Pb₄GeTe₅ (I4, No. 79), (110) facet, 14.2 Å film by HSEsol → theoretical smallest direct gap 1.567 eV
Ag₂GeS₂Se (Cmc2₁, No. 36), (110) facet, 18.0 Å film by DFT-LDA → theoretical smallest direct gap 0.708 eV